antifluorite Ca2Si was studied in r²SCAN, where its unit-cell edge length a equals 7.168 Å, its ρ equals 1.952 g/cc, its mean NN distance equals 3.104 Å, its shortest center-to-vertex distance in the Ca coordination polyhedron equals 3.104 Å and its longest Ca bond length in the first coordination shell equals 3.104 Å. In the lab, Ca2Si (Pnma) shows a density of 2.12 g/cm³ (X-ray density).
Within PBEsol, rock-salt InAs is found to have a unit-cell edge length a of 5.647 Å, a ρ of 6.999 g/cc, a mean NN distance of 2.823 Å and an average distance from As to its 6 nearest neighbors of 2.823 Å. In the lab, InAs (F-43m) shows a density of 5.7 g/cm³.
Within r²SCAN, Li2BaS2 (P-3m1) is found to have a unit-cell edge length a of 4.285 Å, a c-axis length of 7.126 Å, a ρ of 3.156 g/cc and a mean NN distance of 2.570 Å.
ordered GeS1.5Se0.5 (Pm) (+1% biaxial strain in the (100) plane) was studied in r²SCAN+rVV10, where its unit-cell edge length a equals 5.935 Å, its b equals 3.497 Å, its c-axis length equals 6.042 Å, its ρ equals 4.243 g/cc, its mean NN distance equals 2.436 Å and its shortest center-to-vertex distance in the Ge coordination polyhedron equals 2.405 Å.